First-principles data

According to r²SCAN with spin–orbit coupling, hole transport in GaAlSe₃ (space group Cc, monoclinic) has a Seebeck coefficient S at room temperature and doping concentration 1e+18 cm⁻³ of 591 μV/K, a Seebeck coefficient S at room temperature and doping concentration 1e+19 cm⁻³ of 395 μV/K, a Seebeck coefficient S at room temperature and doping concentration 1e+20 cm⁻³ of 215 μV/K and a Seebeck coefficient S at room temperature and doping concentration 1e+21 cm⁻³ of 76 μV/K.
At the r²SCAN with spin–orbit coupling level, hole transport in Y₂ZnTiO₆ (space group P2₁/c, monoclinic) shows a Seebeck coefficient S at room temperature and doping concentration 1e+18 cm⁻³ of 793 μV/K, a Seebeck coefficient S at room temperature and doping concentration 1e+19 cm⁻³ of 594 μV/K, a Seebeck coefficient S at room temperature and doping concentration 1e+20 cm⁻³ of 397 μV/K and a Seebeck coefficient S at room temperature and doping concentration 1e+21 cm⁻³ of 204 μV/K.
According to r²SCAN with spin–orbit coupling, conduction electrons in LiSrTa₂O₆(OH) (space group Ama2, orthorhombic) has a Seebeck coefficient S at room temperature and doping concentration 1e+18 cm⁻³ of -479 μV/K, a Seebeck coefficient S at room temperature and doping concentration 1e+19 cm⁻³ of -281 μV/K, a Seebeck coefficient S at room temperature and doping concentration 1e+20 cm⁻³ of -92 μV/K and a Seebeck coefficient S at room temperature and doping concentration 1e+21 cm⁻³ of -22 μV/K.
According to r²SCAN with spin–orbit coupling, electrons in BaSrAg2S2F2 (space group P4mm) has a Seebeck coefficient S at room temperature and doping concentration 1e+18 cm⁻³ of -378 μV/K, a Seebeck coefficient S at room temperature and doping concentration 1e+19 cm⁻³ of -190 μV/K and a Seebeck coefficient S at room temperature and doping concentration 1e+20 cm⁻³ of -59 μV/K.
According to HSE06 with spin–orbit coupling, electrons in SrPt4P6 (space group C2/c) has a Seebeck coefficient S at room temperature and doping concentration 1e+18 cm⁻³ of -416 μV/K, a Seebeck coefficient S at room temperature and doping concentration 1e+19 cm⁻³ of -224 μV/K, a Seebeck coefficient S at room temperature and doping concentration 1e+20 cm⁻³ of -75 μV/K and a Seebeck coefficient S at room temperature and doping concentration 1e+21 cm⁻³ of -29 μV/K.
According to HSE06 with spin–orbit coupling, conduction electrons in Ca₆Ge₂NF (space group Fm3̄m, cubic) has a Seebeck coefficient S at room temperature and doping concentration 1e+18 cm⁻³ of -361 μV/K, a Seebeck coefficient S at room temperature and doping concentration 1e+19 cm⁻³ of -178 μV/K and a Seebeck coefficient S at room temperature and doping concentration 1e+20 cm⁻³ of -58 μV/K.
At the r²SCAN with spin–orbit coupling level, electrons in TlTbTe2 (space group R-3m) (remark: The undoped crystal's own electrons and holes change the coefficient by 10 μV/K or more up to 10¹⁸ per cm³ at 600 K and up to 10¹⁹ at 900 K, and the second set's often at heavier doping and lower temperature too. Those values hang on the gap, and on giving electrons and holes the same relaxation time. r2SCAN usually makes a gap too narrow. In the DFT code and without spin-orbit coupling, HSE06 gives these bands a gap of 0.94 eV) shows a Seebeck coefficient S at room temperature and doping concentration 1e+18 cm⁻³ of -619 μV/K, a Seebeck coefficient S at room temperature and doping concentration 1e+19 cm⁻³ of -421 μV/K, a Seebeck coefficient S at room temperature and doping concentration 1e+20 cm⁻³ of -226 μV/K and a Seebeck coefficient S at room temperature and doping concentration 1e+21 cm⁻³ of -60 μV/K.
At the r²SCAN with spin–orbit coupling level, electrons in IrF3 (space group R-3c) (remark: The undoped crystal's own electrons and holes change the coefficient by 10 μV/K or more up to 10¹⁸ per cm³ at 900 K, and the second set's often at heavier doping and lower temperature too. Those values hang on the gap, and on giving electrons and holes the same relaxation time. r2SCAN usually makes a gap too narrow. HSE06 gives these bands a gap of 3.11 eV) shows a Seebeck coefficient S at room temperature and doping concentration 1e+18 cm⁻³ of -800 μV/K, a Seebeck coefficient S at room temperature and doping concentration 1e+19 cm⁻³ of -602 μV/K, a Seebeck coefficient S at room temperature and doping concentration 1e+20 cm⁻³ of -404 μV/K and a Seebeck coefficient S at room temperature and doping concentration 1e+21 cm⁻³ of -211 μV/K.
According to r²SCAN with spin–orbit coupling, hole transport in ZrP₂S₆ (space group P4₂/m, tetragonal) has a Seebeck coefficient S at room temperature and doping concentration 1e+18 cm⁻³ of 622 μV/K, a Seebeck coefficient S at room temperature and doping concentration 1e+19 cm⁻³ of 424 μV/K, a Seebeck coefficient S at room temperature and doping concentration 1e+20 cm⁻³ of 228 μV/K and a Seebeck coefficient S at room temperature and doping concentration 1e+21 cm⁻³ of 54 μV/K.
According to HSE06 with spin–orbit coupling, conduction electrons in SrWON₂ (space group P1, triclinic) has a Seebeck coefficient S at room temperature and doping concentration 1e+18 cm⁻³ of -519 μV/K, a Seebeck coefficient S at room temperature and doping concentration 1e+19 cm⁻³ of -323 μV/K, a Seebeck coefficient S at room temperature and doping concentration 1e+20 cm⁻³ of -145 μV/K and a Seebeck coefficient S at room temperature and doping concentration 1e+21 cm⁻³ of -28 μV/K.
At the r²SCAN with spin–orbit coupling level, conduction electrons in ZrS₃ (space group P2₁/m, monoclinic) shows a Seebeck coefficient S at room temperature and doping concentration 1e+18 cm⁻³ of -526 μV/K, a Seebeck coefficient S at room temperature and doping concentration 1e+19 cm⁻³ of -329 μV/K, a Seebeck coefficient S at room temperature and doping concentration 1e+20 cm⁻³ of -146 μV/K and a Seebeck coefficient S at room temperature and doping concentration 1e+21 cm⁻³ of -35 μV/K.
At the HSE06 with spin–orbit coupling level, conduction electrons in Sc₂Se₃ (space group C2/m, monoclinic) shows a Seebeck coefficient S at room temperature and doping concentration 1e+18 cm⁻³ of -488 μV/K, a Seebeck coefficient S at room temperature and doping concentration 1e+19 cm⁻³ of -297 μV/K, a Seebeck coefficient S at room temperature and doping concentration 1e+20 cm⁻³ of -132 μV/K and a Seebeck coefficient S at room temperature and doping concentration 1e+21 cm⁻³ of -30 μV/K.
At the r²SCAN with spin–orbit coupling level, conduction electrons in CaGaB₃O₇ (space group Cmme, orthorhombic) shows a Seebeck coefficient S at room temperature and doping concentration 1e+18 cm⁻³ of -435 μV/K, a Seebeck coefficient S at room temperature and doping concentration 1e+19 cm⁻³ of -242 μV/K, a Seebeck coefficient S at room temperature and doping concentration 1e+20 cm⁻³ of -86 μV/K and a Seebeck coefficient S at room temperature and doping concentration 1e+21 cm⁻³ of -22 μV/K.
According to r²SCAN with spin–orbit coupling, hole transport in andalusite (Al₂SiO₅) has a Seebeck coefficient S at room temperature and doping concentration 1e+18 cm⁻³ of 684 μV/K, a Seebeck coefficient S at room temperature and doping concentration 1e+19 cm⁻³ of 486 μV/K, a Seebeck coefficient S at room temperature and doping concentration 1e+20 cm⁻³ of 292 μV/K and a Seebeck coefficient S at room temperature and doping concentration 1e+21 cm⁻³ of 129 μV/K.
At the HSE06 with spin–orbit coupling level, electrons in NaSr3Be3(BO3)3F4 (space group R3m) shows a Seebeck coefficient S at room temperature and doping concentration 1e+18 cm⁻³ of -411 μV/K, a Seebeck coefficient S at room temperature and doping concentration 1e+19 cm⁻³ of -220 μV/K and a Seebeck coefficient S at room temperature and doping concentration 1e+20 cm⁻³ of -72 μV/K.
According to HSE06 with spin–orbit coupling, electrons in BaMg2FeH8 (space group P-3m1) has a Seebeck coefficient S at room temperature and doping concentration 1e+18 cm⁻³ of -562 μV/K, a Seebeck coefficient S at room temperature and doping concentration 1e+19 cm⁻³ of -365 μV/K, a Seebeck coefficient S at room temperature and doping concentration 1e+20 cm⁻³ of -178 μV/K and a Seebeck coefficient S at room temperature and doping concentration 1e+21 cm⁻³ of -52 μV/K.
According to r²SCAN with spin–orbit coupling, hole transport in Rb₂ZrF₆ (space group P3̄m1, trigonal) (remark: The holes are so heavy that they may hop rather than move in bands, which the calculation assumes) has a Seebeck coefficient S at room temperature and doping concentration 1e+18 cm⁻³ of 858 μV/K, a Seebeck coefficient S at room temperature and doping concentration 1e+19 cm⁻³ of 660 μV/K, a Seebeck coefficient S at room temperature and doping concentration 1e+20 cm⁻³ of 461 μV/K and a Seebeck coefficient S at room temperature and doping concentration 1e+21 cm⁻³ of 263 μV/K.
According to r²SCAN with spin–orbit coupling, conduction electrons in monazite-type YPO₄ has a Seebeck coefficient S at room temperature and doping concentration 1e+18 cm⁻³ of -599 μV/K, a Seebeck coefficient S at room temperature and doping concentration 1e+19 cm⁻³ of -402 μV/K, a Seebeck coefficient S at room temperature and doping concentration 1e+20 cm⁻³ of -221 μV/K and a Seebeck coefficient S at room temperature and doping concentration 1e+21 cm⁻³ of -96 μV/K.
According to r²SCAN with spin–orbit coupling, conduction electrons in Rb₂AgPS₄ (space group P1̄, triclinic) has a Seebeck coefficient S at room temperature and doping concentration 1e+18 cm⁻³ of -581 μV/K, a Seebeck coefficient S at room temperature and doping concentration 1e+19 cm⁻³ of -384 μV/K, a Seebeck coefficient S at room temperature and doping concentration 1e+20 cm⁻³ of -198 μV/K and a Seebeck coefficient S at room temperature and doping concentration 1e+21 cm⁻³ of -49 μV/K.
At the HSE06 with spin–orbit coupling level, holes in GeSi7O16 (space group P3121) (remark: The holes are so heavy that they may hop rather than move in bands, which the calculation assumes) shows a Seebeck coefficient S at room temperature and doping concentration 1e+18 cm⁻³ of 745 μV/K, a Seebeck coefficient S at room temperature and doping concentration 1e+19 cm⁻³ of 547 μV/K, a Seebeck coefficient S at room temperature and doping concentration 1e+20 cm⁻³ of 350 μV/K and a Seebeck coefficient S at room temperature and doping concentration 1e+21 cm⁻³ of 166 μV/K.
At the r²SCAN with spin–orbit coupling level, electrons in CaAgAs (space group P-62m) (remark: The undoped crystal's own electrons and holes change the coefficient by 10 μV/K or more up to 10¹⁸ per cm³ at 300 K, up to 10¹⁹ at 600 K and up to 10¹⁹ at 900 K, and the second set's often at heavier doping and lower temperature too. Those values, of which some even have their sign reversed, hang on the gap, and on giving electrons and holes the same relaxation time. r2SCAN usually makes a gap too narrow. HSE06 gives these bands a gap of 0.07 eV) shows a Seebeck coefficient S at room temperature and doping concentration 1e+18 cm⁻³ of -33 μV/K, a Seebeck coefficient S at room temperature and doping concentration 1e+19 cm⁻³ of -107 μV/K and a Seebeck coefficient S at room temperature and doping concentration 1e+20 cm⁻³ of -25 μV/K.
At the HSE06 with spin–orbit coupling level, conduction electrons in K₃AuGe₄ (space group Pmmn, orthorhombic) shows a Seebeck coefficient S at room temperature and doping concentration 1e+18 cm⁻³ of -490 μV/K, a Seebeck coefficient S at room temperature and doping concentration 1e+19 cm⁻³ of -296 μV/K, a Seebeck coefficient S at room temperature and doping concentration 1e+20 cm⁻³ of -136 μV/K and a Seebeck coefficient S at room temperature and doping concentration 1e+21 cm⁻³ of -36 μV/K.
According to r²SCAN with spin–orbit coupling, conduction electrons in LaOSe (space group Cmce, orthorhombic) (remark: The undoped crystal's own electrons and holes change the coefficient by 10 μV/K or more up to 10¹⁹ per cm³ at 900 K, and the second set's often at heavier doping and lower temperature too. Those values hang on the gap, and on giving electrons and holes the same relaxation time. r2SCAN usually makes a gap too narrow. HSE06 gives these bands a gap of 1.38 eV) has a Seebeck coefficient S at room temperature and doping concentration 1e+18 cm⁻³ of -708 μV/K, a Seebeck coefficient S at room temperature and doping concentration 1e+19 cm⁻³ of -510 μV/K, a Seebeck coefficient S at room temperature and doping concentration 1e+20 cm⁻³ of -314 μV/K and a Seebeck coefficient S at room temperature and doping concentration 1e+21 cm⁻³ of -125 μV/K.
At the r²SCAN with spin–orbit coupling level, conduction electrons in YCu₂InO₄ (space group P3̄m1, trigonal) (remark: The undoped crystal's own electrons and holes change the coefficient by 10 μV/K or more up to 10¹⁸ per cm³ at 900 K, and the second set's often at heavier doping and lower temperature too. Those values hang on the gap, and on giving electrons and holes the same relaxation time. r2SCAN usually makes a gap too narrow. HSE06 gives these bands a gap of 1.89 eV) shows a Seebeck coefficient S at room temperature and doping concentration 1e+18 cm⁻³ of -428 μV/K, a Seebeck coefficient S at room temperature and doping concentration 1e+19 cm⁻³ of -237 μV/K and a Seebeck coefficient S at room temperature and doping concentration 1e+20 cm⁻³ of -85 μV/K.